1. Ti5Ge3 in Fmmm, neutral Ge vacancy (9-fold site), 32-atom cell: DFT-r2SCAN mean density of states in a window of roughly ±0.4 eV centred on EF 1.047 states/eV per atom
2. MoAl4 in Cm, no. 8, Ni dopant on an Al site (site 2 of 7), 1 in 24: DFT-r2SCAN mean density of states in a window of roughly ±0.4 eV centred on EF 0.431 states/eV per atom
3. Mn2FePt2Ni7 in Cmmm, no. 65: SOGGA11 mean density of states in a window of roughly ±0.4 eV centred on EF 1.026 states/eV per atom, spin polarization near the Fermi level -1.77 %, max. atomic spin moment ms 3.268 μ_B
4. GeS in Amm2, no. 38, Sn dopant on a Ge site (4-fold site), 1 in 12: rVV10 mean density of states in a window of roughly ±0.4 eV centred on EF 0.071 states/eV per atom
5. Ta5Si3 in Fmmm, no. 69, Co dopant on a Si site (site 1 of 3), 1 in 12: DFT-PBEsol mean density of states in a window of roughly ±0.4 eV centred on EF 0.425 states/eV per atom
6. TiVMo6 in P4/mmm, no. 123: r2SCAN+D3(BJ)-ATM mean density of states in a window of roughly ±0.4 eV centred on EF 0.615 states/eV per atom
7. Co2In3 in P-3m1, no. 164, Ni dopant on a Co site, 1 in 12: DFT-PBEsol mean density of states in a window of roughly ±0.4 eV centred on EF 0.956 states/eV per atom, spin polarization near the Fermi level -17.61 %, max. atomic spin moment ms 0.414 μ_B
8. CrSnO2 in R-3m, no. 166, F dopant on an O site, 1 in 14: DFT-PBEsol (remark: doubtful) mean density of states in a window of roughly ±0.4 eV centred on EF 0.169 states/eV per atom
9. Pt2Cu13 in P-1, no. 2: DFT-HSE06 mean density of states in a window of roughly ±0.4 eV centred on EF 0.251 states/eV per atom
10. Ta3MoSi2 in Fmm2, no. 42, neutral H interstitial, 36-atom cell: DFT-r2SCAN mean density of states in a window of roughly ±0.4 eV centred on EF 0.617 states/eV per atom
11. Fe2Ni9As in P4/mmm, no. 123, Sn dopant on an As site, 1 in 4: DFT-r2SCAN mean density of states in a window of roughly ±0.4 eV centred on EF 0.633 states/eV per atom, spin polarization near the Fermi level -48.89 %, net spin magnetic moment per cell 46.79 μ_B, max. atomic spin moment ms 3.261 μ_B
12. LaCo2 in P6/mmm, no. 191, Lu dopant on a La site, 1 in 8: r2SCAN+SOC mean density of states in a window of roughly ±0.4 eV centred on EF 0.719 states/eV per atom, net spin magnetic moment per cell 17.57 μ_B, max. atomic spin moment ms 1.403 μ_B, maximum on-site orbital magnetic moment (absolute value) 0.054 μ_B